Simulation summary

TcCe<sub>2</sub> (space group Pnma, No. 62) was studied in r2SCAN (remark: the magnetic order is undecided), where its largest atomic magnetic moment equals 0.63 μB, its spontaneous magnetization equals 0.16 T, its magnitude of the spin polarisation P at the Fermi energy equals 76 % and its energy of the lowest non-ferromagnetic order relative to the ferromagnetic state equals 3 meV per magnetic atom.

Within r2SCAN, A15 AuNb<sub>3</sub> (remark: the magnetic order is undecided) is found to have a largest atomic magnetic moment of 0.14 μB, a spontaneous magnetization of 0.11 T, a magnitude of the spin polarisation P at the Fermi energy of 14 % and an energy of the lowest non-ferromagnetic order relative to the ferromagnetic state of 2 meV per magnetic atom.